Simulation summary

r²SCAN gives scandium gold carbide (Sc3AuC) (#74) an average volume per atom of 17.9 Å^3/atom.